Compound	Symmetry	System	Method	Result
InAuZr	P63mc	-	GGA-PBEsol	density of states within about 0.2 eV of the Fermi energy 0.322 states/eV per atom; Hill-averaged shear modulus G_H 54.21 GPa; aggregate Young's modulus Y (VRH) 140.1 GPa; elastic stiffness coefficient c11 217.9 GPa; elastic stiffness coefficient c12 112.0 GPa; elastic stiffness coefficient c13 70.81 GPa
SnAuIn	F-43m	using the InNiSn cell parameters	HSEsol	density of states within about 0.2 eV of the Fermi energy 0.196 states/eV per atom; average electron speed at the Fermi level 12.90 10⁵ m/s
Sc2InYTe2	P4mm	-	GGA-PBEsol	density of states within about 0.2 eV of the Fermi energy 1.007 states/eV per atom
LiIr2Zr	P4/mmm	using the ZrIr2Zn cell parameters	GGA-PBEsol	density of states within about 0.2 eV of the Fermi energy 0.588 states/eV per atom; Drude ħω_p (rms average over x, y and z) 5.225 eV; basal-plane Drude plasma energy ħω_p 5.861 eV; unscreened plasma frequency along c 3.634 eV; ρ_0λ averaged over transport directions 10.50 10⁻¹⁶ Ω m²; bulk resistivity × MFP, basal plane 8.334 10⁻¹⁶ Ω m²
Hg4S3Se	I4/mmm	using the Cd4S3Se cell parameters	LDA	density of states within about 0.2 eV of the Fermi energy 0.474 states/eV per atom
β-GaCo	-	+3% (111) biaxial strain	LAK	density of states within about 0.2 eV of the Fermi energy 0.625 states/eV per atom; average electron speed at the Fermi level 2.281 10⁵ m/s; strain energy 24.88 meV atom⁻¹; mean in-plane stress σ_∥ (positive = tensile) 10.44 GPa
Zn4SrSi3	P4/mmm	using the CaZn4Si3 cell parameters	HSE	density of states within about 0.2 eV of the Fermi energy 0.131 states/eV per atom
BaCaGeBi	Pmmm	-	HSE	density of states within about 0.2 eV of the Fermi energy 0.405 states/eV per atom; average electron speed at the Fermi level 8.669 10⁵ m/s
PdMgSn	F-43m	-	MS-B86bl	density of states within about 0.2 eV of the Fermi energy 0.425 states/eV per atom; average electron speed at the Fermi level 10.02 10⁵ m/s
Zn2PtBaSi	I4mm	-	optB88-vdW	density of states within about 0.2 eV of the Fermi energy 0.421 states/eV per atom
GaZnZr4	I422	-	WC	density of states within about 0.2 eV of the Fermi energy 0.897 states/eV per atom
HfZn	P4/mmm	on the lattice of TiZn	WC	density of states within about 0.2 eV of the Fermi energy 0.691 states/eV per atom; average electron speed at the Fermi level 5.509 10⁵ m/s; Drude ħω_p (rms average over x, y and z) 7.056 eV; basal-plane Drude plasma energy ħω_p 7.819 eV; unscreened plasma frequency along c 5.207 eV; ρ_0λ averaged over transport directions 6.580 10⁻¹⁶ Ω m²
PtTe	R-3m	-1.6% biaxial strain in the (0001) plane	HISS	density of states within about 0.2 eV of the Fermi energy 0.372 states/eV per atom; average electron speed at the Fermi level 9.666 10⁵ m/s
AgZn2BaSi	I4mm	-	WC	density of states within about 0.2 eV of the Fermi energy 0.382 states/eV per atom
Ga2Al3PBi4	R3m	using the Ga2Al3PSb4 cell parameters	GGA-PBEsol	density of states within about 0.2 eV of the Fermi energy 0.086 states/eV per atom
Ga2VTa	Amm2	under biaxial strain of +1.6% in the (001) plane, other dimensions fixed	MS-PBEl	density of states within about 0.2 eV of the Fermi energy 0.347 states/eV per atom; average electron speed at the Fermi level 3.386 10⁵ m/s; strain energy 8.828 meV atom⁻¹; mean in-plane stress σ_∥ (positive = tensile) 5.561 GPa